At the B3PW91 level, Al2WO6 (P-31m) (at 10 GPa) shows a calculated band gap of 4.22 eV. At the HSE06+D3(BJ) level, monoclinic GaSe (gallium(II) selenide) (C2/m) (cell parameters taken from GaTe) shows a calculated band gap of 1.33 eV. In the lab, unstrained GaSe (phase not stated) shows a band gap of 2.05 eV (298 K). At the optB86b-vdW level, monoclinic La$_2$LuAlO$_6$ (P2$_1$/c) (cell parameters taken from La$_2$LuScO$_6$) shows a calculated band gap of 4.13 eV. According to DFT-HSE06, monoclinic GaNbO$_4$ (gallium niobate) (C2/m) ((010)-plane biaxial strain: +4.5%) has a calculated band gap of 5.36 eV. At the DFT-HSE06 level, Cu2Ga2STe3 (C2) (+2% biaxial strain in the (001) plane, other dimensions held) shows a calculated band gap of 1.25 eV. According to PBE0+SOC, P4SeS (P-1) has a calculated band gap of 1.79 eV. According to DFT-HSE06, rhombohedral Sn$_5$S$_2$Se$_2$Te (R3m) ((10$\bar{1}$0)-plane biaxial strain: +2.4%) (remark: doubtful: the cells may differ in a second way, such as a distortion that only some of them made, so their differences needn't come from the stated change) has a calculated band gap of 0.16 eV. At the DFT (LDA) level, orthorhombic Sc$_2$Co$_3$PtAg$_2$ (Fmmm) shows a calculated band gap of 0.00 eV. According to DFT-r2SCAN, rhombohedral TlRhF$_6$ (R$\bar{3}$) has a calculated band gap of 1.41 eV. At the DFT-HSE06 level, trigonal AlGaN$_2$ (P3m1) (superlattice, 2/2 stacking) shows a calculated band gap of 4.09 eV. According to DFT-HSE06, zinc-blende GaAs (F-43m) (+1.5% uniaxial strain along [001]) has a calculated band gap of 1.29 eV. In experiments on unstrained GaAs (zincblende, F-43m), the band gap is 1.42 eV (298 K). At the PBEsol+SOC level, Fe5Pt (Cmmm) shows a calculated band gap of 0.00 eV.